{"formula": "(100)-oriented Cu surface", "sg": "Fm-3m, #225", "case": "16.1 Å slab, relaxed in the 1×1 cell, cut between atomic planes 1.79 Å apart, for the outermost Cu atom", "xc": "DFT-r2SCAN", "outward relaxation relative to the bulk-terminated position [Å]": -0.04, "lateral displacement relative to the bulk-terminated position [Å]": 0.00, "q_Bader [e]": -0.02, "minimum Cu-Cu distance [Å]": 2.488}
{"formula": "AlHCl* dissociation to AlH* + Cl* at the (111) surface of nickel", "xc": "r²SCAN+rVV10//rev-vdW-DF2", "remark": "this method puts whole depositions too far uphill", "energy of reaction with all species adsorbed separately [eV]": -0.28}
{"formula": "TiI3* → TiI2* + I* on Si/Ti-terminated Ti5Si3(0001)", "xc": "harmonic transition-state theory on rev-vdW-DF2", "remark": "this method missed its lab check on barriers; the program warned about an electronic state; the saddle is mainly another motion than the bond's breaking", "lg(k_rev/s⁻¹) at 300 °C, site-normalised, unit coverages": 7.1}
{"formula": "P42/nmc tetragonal ZrO2, Sm on 18.8% of cation sites, compensating O vacancies on 4.69% of O sites", "case": "stress-free, one quasi-random Zr26Sm6O61 cell", "xc": "HSE06 on r²SCAN+rVV10 geometries", "remark": "not checked against measurements; the polar phase is strongly distorted; the tetragonal cell is distorted, and is tetragonal only on average; nearer to cubic than to tetragonal; 4f levels left out", "HOMO offset relative to the polar orthorhombic Pca2_1 phase, with levels aligned at the anions [eV]": 0.02, "conduction band minimum relative to that of the polar Pca21 phase (aligned at the anions) [eV]": 0.32}